Computed values

Task: estimate the r²SCAN result for Y on Zr's site next to Y on Zr's site in monoclinic ZrO2 (P21/c) (charge 0).
Answer: QTAIM charge of a single O atom 1.3 Å away from the defect centre -1.40 e, QTAIM charge of a single O atom 2.0 Å away from the defect centre -0.74 e, QTAIM charge of a single O atom 2.5 Å away from the defect centre -1.33 e, QTAIM charge of a single O atom 2.8 Å away from the defect centre -1.37 e, QTAIM charge of a single O atom 2.9 Å away from the defect centre -1.36 e and QTAIM charge of a single O atom 3.0 Å away from the defect centre -1.37 e

Task: estimate the HSE result for N on O's site near the interface of amorphous HfO2 on amorphous In3GaZn2O8 (2.6 Å into the amorphous In3GaZn2O8 from interface 1, at a site bonded to 3 In + 1 Zn, Fermi level at the VBM of amorphous In3GaZn2O8, against N2 molecules and O2 molecules) (remark: one site in one model; includes a wider rearrangement of the stack; not converged with the cell's size; its depth differs with its charge; not checked against measurements).
Answer: formation energy of the defect with charge q = +5 -4.33 eV, formation energy of the defect with charge q = +4 -2.59 eV and formation energy of the defect with charge q = +3 -0.51 eV

Task: estimate the LAK on r2SCAN geometries result for an O atom (bonded to 1 Ga and 2 Zn; 3.50 Å from the defect) at an O vacancy (charge +2; the missing O was bonded to 1 Ga and 3 Zn; nearest metals Ga at 2.0 Å, Zn at 2.1 Å, Zn at 2.6 Å, Zn at 2.7 Å and Ga at 3.2 Å) in gallium zinc oxide (amorphous, 1 Ga per 5 Zn) (remark: such values missed their lab check; a learned potential made the glass).
Answer: ¹⁷O NMR quadrupolar coupling parameter C_Q 3.50 MHz

Task: estimate the r2SCAN+rVV10 result for the reaction Ti-O + CH3OH → Ti-OCH3 + H-O of one molecule with one Ti-O bond in amorphous TiO2 (at one 1.84 Å bond picked for a low transition state, with the attacked Ti bonded to 6 O, and the leaving O to 2 Ti at an angle of 101° to the bond) (remark: this method missed its lab check on reaction energies; a learned potential made the glass; other bonds change too; the search is unsure in glasses with a metal; includes a lasting rearrangement of the glass).
Answer: net reaction energy E$_{rxn}$ (reference: molecule in vacuum and empty glass matrix, negative values favorable) 0.01 eV

Q: What does r2SCAN + T-matrix and Boltzmann transport give for interstitial Fe in ZnInGaO4 (R3m) (ordered model, charge +3, 5 unpaired electrons, no free-carrier scattering, 1e20 defects/cm³) (remark: this method missed its lab check on dopants that give free carriers; the defect's scattering is probably a little low; leaves out scattering by the defect's spin or reorientation; the real, disordered material conducts heat much less well)?
A: The κ$_{L}$ ∥ c at 300 K is 12.9 W/m-K.

Task: estimate the HSE06 on r2SCAN geometries result for In$_{2}$O$_{3}$ (Ia-3) doped with rhenium to 9.5×10²⁰ cm⁻³ (3.12% of the indium sites) (periodically repeated neutral dopants, site with 6 O neighbors and point symmetry -3, r2SCAN lattice constants of the pristine host, no SOC) (remark: not checked against measurements).
Answer: Fermi level position with respect to the conduction band edge (E$_{F}$ − E$_{c}$) 1.192 eV

Q: What does TASK give for near-interface In vacancy in Al$_{2}$O$_{3}$/In$_{0.5}$Ga$_{0.5}$As(110) (2.6 Å deep in In$_{0.5}$Ga$_{0.5}$As at the lower interface 2, In$_{0.5}$Ga$_{0.5}$As(110)/Al$_{2}$O$_{3}$, 4 As neighbours) (remark: one site in one model; includes a wider rearrangement of the stack; the carrier is trapped on other atoms nearby; the defect moves or rebonds away from this site; not converged with the cell's size; a charge may be bound only by the small cell; an unsure charge correction; the same calculation in HSE06 missed its lab check)?
A: The effective U for charge state -2 is -0.49 eV.

Task: estimate the r²SCAN result for I trapped at a vacancy of Ru in RuSi (Pm-3m) (I next to 8 Si and 6 Ru).
Answer: I Bader charge -0.22 e and I Bader volume 18.5 Å3